Simulation summary

Calculations on Ag(V) in CaV2O5 (P2_1/m, #11) (sublattice concentration 1/8) with DFT (PBEsol) yield a ΔE_sub of 4.73 eV.
Calculations on Si(Ga) in ordered In0.5Ga0.25Al0.25Sb (P-4m2, #115) (sublattice concentration 1/4) with hybrid DFT (HSE06) (remark: doubtful: it includes the strain energy of another functional's geometry) yield a ΔE_sub of 1.60 eV.
With rVV10, we obtain for Sc(Ta) (site 2 of 2) in Ta2NbWS8 (P3m1, #156) (sublattice concentration 1/6) a ΔE_sub of -0.44 eV.
Calculations on Sn substituting for Zr (site 3 of 3) in ScZr5N6 (C2/m) (1 in 15) with DFT (PBEsol) yield a ΔE_sub of 6.07 eV.
With hybrid DFT (HSE06), we obtain for La(Y) in YAP (yttrium monoaluminate) (sublattice concentration 1/8) a ΔE_sub of 0.64 eV.
With DFT (PBEsol), we obtain for C substituting for As (site 2 of 2) in In7P2As2Sb3 (Cm) (1 in 6) a ΔE_sub of 3.18 eV.
With AM05, we obtain for Ta(Sr) in rocksalt strontium monoxide (Fm-3m, #225) (sublattice concentration 1/16) (remark: doubtful: it includes the strain energy of another functional's geometry) a ΔE_sub of 4.76 eV.
With hybrid DFT (HSE06), we obtain for Se(S) in a sheet of NbS2H (sublattice concentration 1/18) a ΔE_sub of 0.14 eV.
With rev-vdW-DF2, we obtain for Sn(Ge) (next to 2 Ge, 2 Ni and 4 Pd) in Pd3NiGe4 (Pm, #6) (sublattice concentration 1/16) (remark: doubtful: it includes the strain energy of another functional's geometry) a ΔE_sub of 0.30 eV.
Calculations on Sn(Nb) (3-fold site) in Nb2CuCS2 (P3m1, #156) (sublattice concentration 1/8) with r2SCAN+SOC yield a ΔE_sub of 5.01 eV.
Calculations on O(N) in NaBa4B3N6 (Im-3m, #229) (sublattice concentration 1/12) with optB86b-vdW (remark: doubtful: it includes the strain energy of another functional's geometry) yield a ΔE_sub of -1.54 eV.
With PET-MAD-S 1.6 (machine-learned potential), we obtain for Pb substituting for Ru in Ca2Ru2O7 (I41/amd) (1 in 8) a ΔE_sub of 1.22 eV.
With r2SCAN+SOC, we obtain for Sn substituting for Ge (9-fold site) in ScNi6Ge4 (P-6m2) (1 in 12) (remark: doubtful: it includes the strain energy of another functional's geometry) a ΔE_sub of 1.15 eV.
Calculations on Tl(Ga) in La4Ga2Al (R-3m, #166) (sublattice concentration 1/8) with r2SCAN+rVV10 yield a ΔE_sub of 0.24 eV.
With hybrid DFT (HSE06), we obtain for Te(S) (site 2 of 2) in SrB2S4 (P2/m, #10) (sublattice concentration 1/16) a ΔE_sub of 1.63 eV.
With DFT (r2SCAN), we obtain for Br(Te) (site 2 of 4) in Cd7Se3Te4 (P1, #1) (sublattice concentration 1/8) a ΔE_sub of 0.44 eV.
Calculations on Sr(Ba) (6-fold site) in Ba4HfO6 (R-3c, #167) (sublattice concentration 1/16) with SevenNet-l3i5 (machine-learned potential) yield a ΔE_sub of -0.75 eV.
With DFT (PBEsol), we obtain for Co(Cu) in ScPd2Cu (P4/mmm, #123) (sublattice concentration 1/8) a ΔE_sub of 0.08 eV.
Calculations on Si(Ge) in Sc3GeTe2 (C2/c, #15) (sublattice concentration 1/6) with hybrid DFT (HSE06) (remark: doubtful: it includes the strain energy of another functional's geometry) yield a ΔE_sub of 0.31 eV.
With DFT (r2SCAN), we obtain for Ge(Al) (next to 6 Al and 6 Ti) in TiAl2 (I4_1/amd, #141) (sublattice concentration 1/16) a ΔE_sub of 0.23 eV.
With DFT (PBEsol), we obtain for Se(N) in zinc carbodiimide (C2, #5) (sublattice concentration 1/16) a ΔE_sub of 2.62 eV.
Calculations on a potassium dopant on a rubidium site (5-fold site) in Rb2SiS3 (C2/m, #12) (1 in 12) with r2SCAN+rVV10 yield a ΔE_sub of 0.09 eV.
Calculations on Sn(Al) (site 2 of 3) in Al3P2As (Cmc2_1, #36) (sublattice concentration 1/36) with DFT (PBEsol) yield a ΔE_sub of 1.86 eV.
With AM05, we obtain for In(Ga) (site 2 of 5) in Ba2CuGa7 (Cmm2, #35) (sublattice concentration 1/21) (remark: doubtful: it includes the strain energy of another functional's geometry) a ΔE_sub of 0.32 eV.